Calculated properties

## clean Co(0001) surface, tetraisopropoxohafnium adsorbed, 1.47 nm² periodic slab model
r2SCAN+rVV10 results
change in the cell's dipole moment on adsorption (positive if its positive end points outward): 1.03 e Å
change in work function on adsorption: -1.26 eV
zero-point correction to the adsorption energy: -0.01 eV
harmonic entropy of adsorption (250 °C, 1 bar): -266 J/(mol K)

## low-cristobalite SiO2(101) carrying 4.9 surface-bound Cl per nm², tetrakis(ethylmethylamido)hafnium adsorbed, 1.63 nm² periodic slab model
r2SCAN+rVV10 results
change in the cell's dipole moment on adsorption (positive if its positive end points outward): 0.00 e Å
zero-point correction to the adsorption energy: 0.03 eV
harmonic entropy of adsorption (250 °C, 1 bar): -219 J/(mol K)

## bare W(110), H2O adsorbed on a full inhibitor layer of trimethylamine (bound by NMe3 → C3H8N* + ½ H2; 3.4 per nm²), 1.48 nm² cell
r2SCAN+rVV10 results
change in the cell's dipole moment on adsorption (positive if its positive end points outward): -0.12 e Å
change in work function on adsorption: 0.14 eV
zero-point correction to the adsorption energy: 0.05 eV

## amorphous Si3N4, surface groups: 4.3 NH2/nm² + 4.3 NH/nm², bis(N,N'-diisopropylacetamidinato)cobalt adsorbed, 2.33 nm² periodic slab model
r2SCAN+rVV10 results
remark: one patch of a glass that a learned potential made; the slab has a lower form
change in the cell's dipole moment on adsorption (positive if its positive end points outward): 0.11 e Å
zero-point correction to the adsorption energy: 0.04 eV
harmonic entropy of adsorption (250 °C, 1 bar): -220 J/(mol K)

## amorphous InGaZnO4 with 6.9 OH per 100 Å² of surface, MoF6 adsorbed, 1.16 nm² periodic slab model
r2SCAN+rVV10 results
remark: a lower, reacted state exists; includes a rearrangement of the surface; one patch of a glass that a learned potential made; the slab has a lower form
change in the cell's dipole moment on adsorption (positive if its positive end points outward): -0.74 e Å
zero-point correction to the adsorption energy: 0.06 eV
harmonic entropy of adsorption (250 °C, 1 bar): -189 J/(mol K)

## TiN(111) with θ(O) = 1 at the next N sites and θ(H) = 1/3 on top of the O, (1,3-cyclohexadiene)(p-cymene)ruthenium adsorbed, 0.93 nm² periodic slab model
r2SCAN+rVV10 results
remark: crowded by its periodic images
change in the cell's dipole moment on adsorption (positive if its positive end points outward): 0.00 e Å
change in work function on adsorption: 0.00 eV
zero-point correction to the adsorption energy: 0.03 eV
harmonic entropy of adsorption (250 °C, 1 bar): -201 J/(mol K)

## clean Ir(111) surface, bis(cyclopentadienyl)ruthenium adsorbed, 1.02 nm² periodic slab model
r2SCAN+rVV10 results
remark: crowded by its periodic images; the adsorbed molecule has a nearly broken bond
change in the cell's dipole moment on adsorption (positive if its positive end points outward): 0.96 e Å
change in work function on adsorption: -1.71 eV
zero-point correction to the adsorption energy: -0.03 eV
harmonic entropy of adsorption (250 °C, 1 bar): -197 J/(mol K)

## a-HfO2 surface covered with fluorine at 6.7 atoms/nm², HfCl4 adsorbed, 1.19 nm² periodic slab model
r2SCAN+rVV10 results
remark: includes a rearrangement of the surface; one patch of a glass that a learned potential made; the slab has a lower form
change in the cell's dipole moment on adsorption (positive if its positive end points outward): -0.49 e Å
zero-point correction to the adsorption energy: 0.03 eV
harmonic entropy of adsorption (250 °C, 1 bar): -186 J/(mol K)

## amorphous MoO3 with 4.1 OH per nm² (a model of molybdenum's native oxide), carrying the product of O-H* + Ru(EtCp)2 → O-Ru(EtCp)* + EtCpH, H2 adsorbed, 1.46 nm² cell
r2SCAN+rVV10 results
remark: one patch of a glass that a learned potential made; the reference surface relaxed to a lower form
change in the cell's dipole moment on adsorption (positive if its positive end points outward): 0.00 e Å
zero-point correction to the adsorption energy: 0.05 eV
harmonic entropy of adsorption (250 °C, 1 bar): -69 J/(mol K)

## clean Ru(0001) surface, H2O adsorbed on a full inhibitor layer of (diethylamino)trimethylsilane (bound by SiMe3(NEt2) → SiC7H18N* + ½ H2; 1.9 per nm²), 1.57 nm² periodic slab model
r2SCAN+rVV10 results
remark: includes a rearrangement of the surface
change in the cell's dipole moment on adsorption (positive if its positive end points outward): 0.03 e Å
change in work function on adsorption: -0.04 eV
zero-point correction to the adsorption energy: 0.10 eV
harmonic entropy of adsorption (250 °C, 1 bar): -125 J/(mol K)

## θ-TaN(0001) surface with NH at full coverage in place of the next N layer, MoCl5 adsorbed, 0.89 nm² periodic slab model
r2SCAN+rVV10 results
remark: crowded by its periodic images; includes a change of the surface's moments; the adsorbed molecule is an ion
change in the cell's dipole moment on adsorption (positive if its positive end points outward): -1.38 e Å
change in work function on adsorption: 2.82 eV
zero-point correction to the adsorption energy: 0.00 eV
harmonic entropy of adsorption (250 °C, 1 bar): -172 J/(mol K)

## w-CoO(0001) with a bridging OH density of 5.7 × 10¹⁴ cm⁻² (Co native oxide model), HfI4 adsorbed, 1.40 nm² periodic slab model
r2SCAN+rVV10 results
remark: includes a rearrangement of the surface
change in the cell's dipole moment on adsorption (positive if its positive end points outward): -1.05 e Å
zero-point correction to the adsorption energy: -0.02 eV